DFT results

We ran DFT (r2SCAN) on ordered Sn0.5Si3.5N5 [Pc] and found that its electron DOS mass mde is 0.84 m_e, its effective DOS Nc (T = 300 K) is 1.9e+19 cm⁻³, its E_CB2 − E_CB1 is 0.30 eV, its hole effective mass is 1.5 m_e, its density of states effective mass of holes is 1.5 m_e and its valence-band effective DOS at 300 K is 4.6e+19 cm⁻³. We ran DFT (r2SCAN) on SrGd2F8 [C2/m] and found that its ⟨μ_spin(Gd)⟩ including induced moments is 7 Bohr magnetons. When Y2Rh3PdIn2 [P3m1] is calculated with DFT (r2SCAN), the reflectivity for light of wavelength 450 nm is 52 %, the reflectivity for light of wavelength 550 nm is 57 %, the reflectivity for light of wavelength 633 nm is 57 % and the reflectivity for light of wavelength 650 nm is 58 %. We ran r2SCAN+rVV10 on CuTe [P4/nmm] and found that its density of states at the Fermi level is 0.51 per eV per atom.